Calculated properties

According to HSE06-D3(BJ)//r2SCAN+rVV10, the reaction MoF6 → MoF5* + F* at a full inhibitor layer of ethanol (bound by EtOH + OH* → C2H5O* + H2O; 3.4 per nm²) on amorphous SiO2 with 4.1 OH per nm² (1.45 nm² cell) (remark: not checked against measurements; one patch of a glass that a learned potential made; the slab has a lower form) has a transition-state energy referenced to the reactants at infinite separation of 0.48 eV, an activation barrier relative to the adsorbed state of 0.89 eV and an E(adsorbed products) − E(separated reactants) of -0.04 eV.